Simulation summary

With DFT (r2SCAN), we obtain for a (001)-cut slab of sodium antimony disulfide (approximately 11 Å thick, with Ag on the outermost Na sites) an ionization potential of 5.2 eV. With HISS, we obtain for the (001) surface of V4Pd5 (space group I4/mmm) (7.4 Å film) a density of states within about 0.2 eV of the Fermi level of 0.505 states/eV per atom. With HSEsol, we obtain for the (11-20) surface of NaLiBe2P2 (space group P-3m1) (3.6 Å film) (remark: doubtful: it includes the strain energy of another functional's geometry) a surface energy of 0.7 J/m2. With PET-MAD-S 1.6+D3(BJ) (machine-learned potential), we obtain for a two-dimensional crystal of ordered ZrS0.5Se1.5 (space group Pmn2_1) (number of layers: 4) a cleavage energy of 0.3 J/m2. With SevenNet-0 (machine-learned potential), we obtain for Ga2Ni3MnV2 (space group Pn-3m) a transverse speed of sound in a polycrystal of 1.017 km/s and an elastic Debye temperature of 150.8 K. With RS-DDH, we obtain for wurtzite-stannite Cu2MgSiS4 a calculated widest gap near the Fermi level of 3.186 eV and a calculated gap between filled and empty levels of 3.186 eV. When it is measured, the band gap is 3.2 eV (orthorhombic). With DFT (r2SCAN), we obtain for a (10-11)-cut slab of Ni2PdCo2 (~9 Å thick, indexed on the ordered crystal's axes, outermost Pd replaced by Pt) a density of states within about 0.2 eV of the Fermi level of 0.990 states/eV per atom, a spin polarisation near the Fermi level of -66.63 % and a largest spin moment on one atom of 2.034 μB. With DFT-PBEsol, we obtain for KGeTe3 (space group P-1) a lowest optical phonon at the zone centre (negative if imaginary) of 34.43 cm⁻¹.